According to LAK, rhombohedral Bi2FeO6Ti (space group R-3, #148) ((0001) biaxial strain, ε = +3%) has a max. atomic spin moment ms of 3.702 Bohr magnetons.

At the rVV10 level, C8H26Al2N4 (space group P-1) (remark: doubtful: the cell isn't fully relaxed) shows a calculated Eg^dir of 3.606 eV.